{"compound": "TiPtSi", "space_group": "F-43m", "method": "r2SCAN", "cell volume per atom [Å3/atom]": 17}
{"compound": "Ca₂RhNiZn", "space_group": "Imm2", "method": "PET-OMat-S (machine-learned potential)", "enthalpy of formation [eV/atom]": -0.4}